Formula & Symmetry & System & Functional & Remark & Work function [eV] \\
\hline
Zr3Fe(100) surface & Cmcm & 6.5 Å thick & HSEsol & doubtful: the cells may be in different spin or electronic states, so their differences needn't come from the stated change & 3.33 \\
dihafnium sulfide (Hf2S) & P-3m1 & (11-20)-oriented surface, 5.1 Å thick & r²SCAN+SOC & - & 3.51 \\
Rh2NiIn3 & P-3m1 & (10-10) surface, 7.8 Å film & PBEsol & - & 4.49 \\
ZrTiNbN3(010) surface & C2/c & 9.3 Å thick & r²SCAN & - & 2.89 \\
AuGa(100) surface & Pnma & 9.1 Å thick & PBEsol+D3 & - & 4.37 \\
TaPdNiTe3 & - & neutral Te vacancy (next to 3 Pd and 1 Ta) in a sheet, 36-atom cell & AM05 & doubtful & 4.30 \\
ZrWMoN2(010) surface & Cc & 5.2 Å thick & r²SCAN+SOC & - & 3.35 \\
MnFe3PtPd(110) surface & Pmm2 & 4.3 Å thick & PBEsol & - & 4.80 \\
CaLa2Te3 & - & (10-10) film, about 12 Å thick ({211} on the underlying cubic axes) & MS1 & - & 3.08 \\
ZrPt4Pd(010) surface & Cmcm & 17.8 Å thick & r²SCAN+SOC & - & 4.72 \\
Mg3RhGa2(001) surface & Immm & 7.7 Å thick & PBEsol & - & 3.62 \\
NbCr(110) surface & Pm-3m & 8.7 Å thick & HSE06 & - & 4.55 \\